Crystal; Symmetry; Case; Method; Remark; Result
hexagonal ditantalum nitride; No. 162; gap: HSE06; Meep, on r²SCAN; -; "mask's difference in best focus between two pitches 5.5 nm; contrast of the mask's dense lines 97.3 %"
Ti₈C₃N₄; No. 166; spin-orbit: if heavy; DFT (r2SCAN); -; "logarithmic mean energy of the phonons that couple in r2SCAN, with any correction for spin-orbit coupling 41.1 meV; product of λ and the phonons' mean square energy in r2SCAN, with any correction for spin-orbit coupling 730 meV²"
Ge₂Te₃; No. 162; -; r²SCAN+rVV10; -; bulk modulus 32 GPa
Rb₂Tl₂Br₅ (rubidium thallium bromide); No. 46; -; r²SCAN+rVV10; -; "plasma frequency along a 0.63 eV; plasma frequency along b 2.22 eV; plasma frequency along c 2.00 eV; highest plasma frequency of any direction 2.22 eV"
ZnBe₃Se₄ (zinc beryllium selenide); No. 215; -; DFT (r2SCAN); -; volume 18.5 Å³ per atom
LuCu₆O₈I; No. 225; -; r²SCAN+U; -; "density 6.86 g/cm³; energy above competing phases 16 meV/atom; states at Fermi level 0.23 per eV per atom"
NaTl₃Th₂Te₆ (sodium thallium thorium telluride); No. 12; -; r²SCAN+rVV10; -; bulk modulus 30 GPa
Sc₄Te₃ (scandium telluride); No. 65; (201) slab; DFT (r2SCAN); -; work function 3.20 eV
BaPbTeO6; P312; -; Boltzmann equation in r²SCAN; -; "share of the lattice thermal conductivity that is tunnelling between modes at 300 K by the Boltzmann equation in r2SCAN 3.09 %; ratio of the best direction's lattice thermal conductivity to the worst's at 300 K by the Boltzmann equation in r2SCAN 1.61; lattice thermal conductivity in its worst direction at 300 K by the Boltzmann equation in r2SCAN 2.74 W/(m K); mean width of the phonons, as a share of their frequency, at 300 K by the Boltzmann equation in r2SCAN 1.72 %; mean lattice thermal conductivity at 300 K by the Boltzmann equation in r2SCAN 3.85 W/(m K); mean lattice thermal conductivity in r2SCAN at 300 K in grains of 20 nm 1.7 W/(m K)"
AgCdAlTe₃ (silver cadmium aluminum telluride); No. 20; (510) slab; DFT (r2SCAN); perhaps lowered by a distortion; surface energy 0.32 J/m²
barium gallate (BaGa₂O₄); No. 173; -; r²SCANh; -; volume 15.6 Å³ per atom
β-tin tetraborate; -; temperature: 300; hybrid DFT (HSE06); -; lattice thermal conductivity along c at 300 K by the Boltzmann equation in HSE06 7.80 W/(m K)
Ti₂SiC; No. 194; -; DFT (r2SCAN); -; phonon-limited resistivity at 300 K along the best direction in r2SCAN, with any correction for spin-orbit coupling 17.05 μΩ cm
BiScS₃ (bismuth scandium sulfide); No. 62; -; r²SCAN+rVV10; -; formation energy -1.33 eV per atom
BaAl₄O₇ (barium aluminum oxide); No. 15; -; hybrid DFT (HSE06); -; theoretical least direct gap 5.41 eV
intermetallic Y₂Fe₁₂Co₅; No. 166; -; DFT (r2SCAN); -; volume 13.5 Å³ per atom